Computed values

* a-In-Zn-O (cation ratio In:Zn = 1:1), O atom (neighbours Zn at 1.90 Å (which has 4 O), Zn at 1.96 Å (3 O), In at 2.05 Å (6 O), Zn at 2.29 Å (4 O); 2.52 Å from the defect) at an O vacancy with one H 2.3 Å away (charge -1; as H on metal; the missing O was bonded to 1 In and 3 Zn; the metals nearest to the vacant site are In at 1.9 Å, Zn at 2.0 Å, Zn at 2.2 Å, Zn at 2.2 Å and In at 3.0 Å): r2SCAN (remark: not checked against measurements; a learned potential made the glass; it may ionize in a larger cell; metals trap two of the electrons, and in HSE06 such forms are almost never as stable as charge +1; without the cell's charged background, about 0.2 eV higher per unit of positive charge; with the core hole its sign may differ) initial-state O 1s binding energy relative to the average for oxygen in the defect-free film -0.34 eV, change in the atom's initial-state O 1s binding energy on introducing the defect -0.84 eV
* H transfer from adsorbed SiHI2 to the Si/Ti-terminated C54-TiSi2(131) surface (unit cell with a < b < c) to give SiI2* and H*: r2SCAN+rVV10//rev-vdW-DF2 (remark: the same calculation in rev-vdW-DF2 missed its lab check; a lower path, on which other bonds change too, may exist) activation energy from the adsorbed reactant 1.27 eV
* HfAl2O5 with an amorphous structure, reaction Hf-O + NH3 → Hf-NH2 + H-O of one molecule with one Hf-O bond, at one 2.12 Å bond picked as typical, with the attacked Hf bonded to 6 O, and the leaving O to 2 Al and 1 Hf at angles of 117° and 132° to the bond, before the molecule comes: r2SCAN+rVV10 (remark: a learned potential made the glass) QTAIM charge of the attacked Hf center 2.68 e, QTAIM charge of the leaving O atom -1.57 e
* (101) face of α-cristobalite (SiO2) bearing 4.9 single silanols (≡Si–OH) per square nanometre, reaction O-SiH3* + MeOH → O-SiH2(OMe)* + H2 (co-reactant's ligand exchange; following O-H* + SiH3(NiPr2) → O-SiH3* + HNiPr2; the grafted Si is bonded to one O of the surface), 1.63 nm² cell: transition-state theory on RPBE//r2SCAN+rVV10 (remark: r2SCAN+rVV10 missed its lab check on barriers; a higher saddle may lie on the way) log_10 k(300 °C) for barrier crossing by the adsorbed reactant (k in s⁻¹) -1.7, log_10 k(400 °C) for barrier crossing by the adsorbed reactant (k in s⁻¹) 0.0
* HfS2 (P-3m1) with V on 11.1% of the Hf sites (1.7×10²¹ cm⁻³), bulk layered crystal, periodic array of neutral dopants, at the undoped r2SCAN+rVV10 lattice: r2SCAN+rVV10 (remark: not checked against measurements) mean stress-free linear lattice strain -0.669 %, strain along the c axis if the cell were allowed to relax -0.397 %, basal-plane strain upon cell relaxation -0.805 %, relative change in lattice parameter per unit dopant concentration -4.04 Å^3, computed E_g(strained) − E_g(unstrained) for the dopant-induced lattice strain alone -0.073 eV
* ZrCl4 adsorbed on GaAs(100)-(2×2), ending in As-S pairs, coverage 0.78 per nm², intact: HSE06-D3//r2SCAN+rVV10 (remark: not checked against measurements) ΔE_ads (negative means binding) -1.22 eV
* Ni2Si (Pnma, no. 62), molybdenum diffusion by exchange with a vacancy, on Ni's site, paired with a vacancy of Ni, axes b < a < c: RPBE on r2SCAN geometries (remark: not checked against measurements) solute–vacancy binding energy (positive = attractive) 0.12 eV
* the reaction TaHCp2* → TaH(Cp)* + (Cp)* on N-terminated ε-TaN(10-11): rev-vdW-DF2 (remark: this method puts whole depositions too far uphill; an adsorbate's ring lies on the surface, and has nearly left its metal) reaction energy for separately adsorbed reactants and products -0.65 eV
* Ni(CH2CHCH2)2 adsorbed on (110)-oriented, Al/Ni-terminated NiAl after prior adsorption of 6.4 CH3 per nm², 0.94 nm² cell: rev-vdW-DF2 net atoms-in-molecules (AIM) charge of the adsorbate -0.03 e, work function change upon adsorption, ΔΦ -0.01 eV, highest harmonic vibrational frequency of the adsorbate 3110 1/cm
* As2Se3 with an amorphous structure, one CH4 molecule, at one cell's lowest site, centred 2.97 Å from the nearest atom of the undisturbed glass, closest contact H to Se 2.78 Å, at rest: r2SCAN+rVV10 (remark: a learned potential made the glass) harmonic wavenumber ν̃ of the highest-frequency guest mode in a rigid glass matrix 3120 1/cm, 2nd highest harmonic frequency from the guest-only partial Hessian 3110 1/cm, 3rd highest harmonic vibrational wavenumber of the guest in the rigid glass 3100 1/cm, 4th highest harmonic eigenfrequency of the guest with the glass immobilised 2970 1/cm, 5th highest harmonic eigenfrequency of the guest with the glass immobilised 1530 1/cm, 6th highest harmonic eigenfrequency of the guest with the glass immobilised 1520 1/cm
* a single In adatom at an A step (with a square microfacet) of Ir(111): transition-state theory on r2SCAN+rVV10 (remark: this method missed its lab check on barriers; only a scale, as the barrier is under 3 kT) Γ_hop per path for step descent at 25 °C 3.8e+11 s⁻¹, Γ_hop per path for step descent at 100 °C 4.6e+11 s⁻¹, Γ_hop per path for step descent at 250 °C 5.7e+11 s⁻¹, Γ_hop per path for step descent at 400 °C 6.4e+11 s⁻¹
* wet-etch reaction in which aqueous F⁻ breaks the Si-Si bond of silicon modeled as a SiH(SiH3)2-SiH3 cluster, 3 further explicit waters, etchant at 1 mol/L, associative path: ωB97M-V/C-PCM//B3LYP-D4 (remark: this method missed its lab check) Gibbs energy of activation at 25 °C taken as the largest increase from the reactants or any preceding minimum 103.0 kJ mol⁻¹, log10 of the reaction rate per bond in 1/s from the Eyring equation at 25 °C with 1 M etchant -5.2
* amorphous indium gallium zinc oxide with an atomic ratio of In:Ga:Zn = 1:3:6, O atom (neighbours Ga at 1.82 Å (which has 4 O), Zn at 2.00 Å (5 O), Zn at 2.01 Å (4 O), Zn at 2.41 Å (5 O)), defect-free, quenched sample 8, 1 eV broadening, energy scale calibrated to ZnO's measured peak: r2SCAN with a full core hole (remark: not checked against measurements; a learned potential made the glass) O K-edge absorption cross section at the 1st of 4 peaks 1.05 Mb, oxygen K-edge photoabsorption cross section at peak 2 of 4 0.94 Mb, maximum cross-section of the 3rd of 4 peaks in the O K-edge absorption spectrum 0.46 Mb, peak absorption cross section σ_peak at the oxygen K edge (4th peak out of 4) 0.43 Mb
* C_i near the SiO2/4H-SiC(11-20) interface, 0.7 Å into the 4H-SiC from interface 2, bonded to 1 C + 3 Si at charge +2, bonded to 1 C + 3 Si at charge -2: HSE06 (remark: one site in one model; includes a wider rearrangement of the stack; the defect moves or rebonds away from this site; not converged with the cell's size; this method missed its lab check) trap energy E_T − E_V for the 0/-2 transition, with E_V of 4H-SiC 2.49 eV, 0/-2 charge-transition level with respect to the 4H-SiC CBM, positive below it 0.64 eV, 0/-2 CTL referenced to the VBM of amorphous SiO2 4.60 eV, trap depth below the conduction band of amorphous SiO2, 0/-2 transition 2.87 eV
* 4H-SiC (P6_3mc, no. 186), scandium–chlorine complex (Sc_Si–Cl_C), 4H polytype, charge -1, spin 1/2, on the hexagonal site of C and the quasi-cubic site of Si, about C1 symmetry, nucleus: Sc with 3 C at 2.06 to 2.14 Å and 1 Cl at 2.33 Å, part of the defect, 3.7 Å from the atom with the most spin: r2SCAN on HSE06 geometries (remark: not checked against measurements) ⁴⁵Sc quadrupolar coupling constant C_Q -28.5 MHz
* aqueous-phase hydrolysis of the In-As linkage by water in the In(OH)2(H2O)-AsH2 cluster representing InAs, 2 further explicit waters, in pure water, hydrolysis: ωB97M-V/SMD//B3LYP-D4 (remark: this method missed its lab check; includes the metal's uptake of water; the metal may hold too few waters) electronic energy change on forming the reactant complex from the isolated reactants -63.5 kJ mol⁻¹, electronic energy of the first transition state relative to the separated reactants (3 H transfers) 52.1 kJ/mol, electronic energy of the intermediate relative to the separated reactants (with the bond whole and no new group other than water on the metal) -7.6 kJ/mol, relative electronic energy of TS2 (In-As scission, separated reactants as zero) 6.8 kJ mol⁻¹, E_elec(PC) rel. to isolated reactants -1.6 kJ mol⁻¹
* Zn2SnO4 (P4122) doped with Sb on 3.12% of the Zn sites (7.7×10²⁰ cm⁻³), periodic array of neutral dopants, site beside 4 O, at the undoped r2SCAN lattice, site symmetry 2, no spin-orbit coupling: TASK on r2SCAN geometries (remark: not checked against measurements) Fermi level position above the conduction band edge of the undoped host in the rigid-band approximation (RBA) at the same electron count 0.888 eV, rigid-band density of states at the Fermi level of the undoped host at the same electron concentration 1.6e+21 per eV per cm³
* CdTe (F-43m, no. 216), in shear on (111) along [-1-12], other stresses relaxed: PBEsol (remark: past the first instability in r2SCAN) shear component of the Cauchy stress at an imposed shear strain of 28% 3.65 GPa, shear component of the Cauchy stress at an imposed shear strain of 31.5% 3.97 GPa, shear component of the Cauchy stress at an imposed shear strain of 35% 4.20 GPa, shear component of the Cauchy stress at an imposed shear strain of 38.5% 4.25 GPa, shear component of the Cauchy stress at an imposed shear strain of 42% 4.18 GPa, shear component of the Cauchy stress at an imposed shear strain of 45.5% 3.89 GPa
* clean Si0.5Ge0.5(100)-p(2×2) with buckled dimers, etch step COF2(g) → COF (on 1 Ge and 1 Si) + F (on 1 Si) (COF2 breaking its C-F bond), 1.22 nm² cell: r2SCAN+rVV10 (remark: one random arrangement of the alloy; the saddle covers only a later part of the step) scissile F–C bond length in the transition structure 1.64 Å, ν_imag(TS) (lower bound) 331 1/cm
* C (Fd-3m, no. 227), magnesium–aluminum complex (Mg_C–Al_C), charge +1, spin 1, about C3v symmetry, nucleus: C with 4 C at 1.51 to 1.55 Å, 1.51 Å from the atom with the most spin, mean of 6 alike: HSE06 ¹³C hyperfine A-tensor eigenvalue closest to zero -2.24 MHz, ¹³C hyperfine principal value A_2 (intermediate in magnitude) -6.28 MHz, ¹³C hyperfine tensor eigenvalue with the largest absolute value -7.08 MHz, core spin-polarisation contribution to the ¹³C Fermi contact term -0.42 MHz
* amorphous In-Ga-Zn oxide (In:Ga:Zn = 1:4:1), O atom (bonded to 1 In and 2 Ga at 1.85 to 2.07 Å), defect-free, quenched sample 6: r2SCAN with semicore states (remark: such values missed their lab check; a learned potential made the glass) ¹⁷O quadrupole coupling C_Q (eQV_zz/h) 5.96 MHz
* an antiparallel bilayer of PtS2 sliding from AbC AcB to AbC BaC stacking, at +2% biaxial strain, sites lettered from the bottom, anions in capitals: rev-vdW-DF2 (remark: not checked against measurements; this method probably binds layers somewhat too strongly) energy per unit area required to separate the layers 21.22 meV/Å^2, energy barrier for interlayer sliding 27.53 meV per unit cell, activation energy per unit area for layer sliding 2.429 meV/Å^2
* HfZrO4 (Pc, no. 7), hydrogen–aluminum complex (H_i–Al_Zr), net spin 0 μB at charge 0 and 1 μB at charge -1: HISS (remark: one charge is never the lowest (negative U); such values missed their lab check) E_abs for electron photoemission to the conduction band from q = -1 (vertical) 1.55 eV
* β-PbF2 (111) surface, reaction Pb* + 2 F* + 2 CH4(g) → Pb vacancy + Pb(CH3)2(g) + 2 HF(g) at a top Pb atom (originally bonded to 7 F), 1.35 nm² cell: ωB97M-V//r2SCAN+rVV10 (remark: r2SCAN+rVV10 missed its lab check on which materials etch; may include a rearrangement of the surface; the vacancy's form may be peculiar to r2SCAN+rVV10) energy of the overall reaction per atom removed 5.81 eV
* a-In-Zn-O (cation ratio In:Zn = 5:1), In atom (with a share of the trapped electrons; neighbours O at 2.05, 2.19 and 2.34 Å; nearest metal In at 2.97 Å; 2.4 Å from the defect) at interstitial H (charge -1; as a hydroxyl; nearest metals Zn at 2.2 Å, In at 2.4 Å, In at 2.5 Å, In at 2.7 Å and In at 3.1 Å): r2SCAN (remark: a learned potential made the glass; the structure isn't a minimum in HSE06; it may ionize in a larger cell; metals trap two of the electrons, and in HSE06 such forms are almost never as stable as charge +1; includes a lasting rearrangement of the glass) increase in s-electron count within the atomic sphere relative to the same atom without the defect 0.22
* amorphous indium gallium zinc oxide with an atomic ratio of In:Ga:Zn = 5:1:6, O atom (bonded to 2 In and 2 Zn; 2.91 Å from the defect) at interstitial H (charge +1; as a hydroxyl; nearest metals Ga at 2.4 Å, In at 2.6 Å, Zn at 2.9 Å, In at 3.1 Å and In at 3.2 Å): HSE06 on r2SCAN geometries (remark: such values missed their lab check; a learned potential made the glass) ¹⁷O quadrupole coupling C_Q (eQV_zz/h) 4.08 MHz
* a-In-Ga-O (cation ratio In:Ga = 1:2), Ga atom (with a share of the trapped electrons; neighbours O at 1.86, 1.89 and 1.91 Å; nearest metal Ga at 2.67 Å; 1.63 Å from the defect) at an O vacancy (charge 0; the missing O was bonded to 3 Ga; nearest metals Ga at 1.6 Å, Ga at 1.7 Å, Ga at 2.3 Å, Ga at 2.9 Å and Ga at 3.1 Å): LAK ΔSCF on r2SCAN geometries (remark: not checked against measurements; a learned potential made the glass) Ga 2p binding energy relative to the average for gallium in the defect-free film -0.33 eV
* the aqueous equilibrium [Ce(C2H6O7P2)(H2O)6]⁺ ⇌ [Ce(C2H5O7P2)(H2O)6] + H⁺, ligand, in any protonation state: 1-hydroxyethane-1,1-diphosphonate: ωB97M-V/C-PCM//B3LYP-D4 with no outer waters and a literature proton hydration energy (remark: the same calculation in ωB97M-V/SMD missed its lab check) pK_a at 25 °C 3.8
* the transition state for diffusion of B into the Ru(10-11) surface, 1.5 B atoms/nm², between its most stable site on the surface and that up to 2.15 Å deep: rev-vdW-DF2 B z-coordinate relative to the top atoms of the clean slab (positive towards vacuum) 0.74 Å, r(B–nearest Ru) 1.94 Å, B Bader charge 0.10 e
* bare Ta(110), C atom (in C2H4; bonded to 3 H and C) of reacted GaEt3 (split into C2H5Ga (on Ta), C2H5 (on Ta), C2H4 (on Ta) and H (on Ta)), coverage 0.81 per nm²: PBEsol ΔSCF on r2SCAN+rVV10 geometries (remark: its lab check passed, but had no case like this; other products may be lower) C 1s core-level binding energy relative to E_F (calibrated against one experimental peak) 285.02 eV
* ZnInGaO4 (R3m, no. 160), cerium replacing indium (Ce_In), ordered model, charge +1: r2SCAN Ce–O distance to the 6 nearest O neighbors 2.27 Å, harmonic cerium–oxygen stretch constant for the 6 closest oxygen atoms 5.0 eV/Å²
* clean (110) surface of InAs, Mo atom (in ClMoO2; bonded to 2 O and Cl, and to As of the surface) of the adsorbed product of the step MoO2Cl2 → MoO2Cl* + Cl*, coverage 0.64 per nm²: r2SCAN ΔSCF on r2SCAN+rVV10 geometries (remark: not checked against measurements; the product may have lower forms; less sure, as electrons probably drifted into a level that the hole pulls down; less sure for a transition metal in a compound) binding-energy shift ΔE_B of the Mo 3d5/2 level from that of Mo bound to 2 O and 2 Cl in gaseous MoO2Cl2 -3.99 eV, core-hole screening contribution to the Mo 3d5/2 BE shift (referenced to Mo with 2 O and 2 Cl bonded neighbors in MoO2Cl2 vapor) -3.46 eV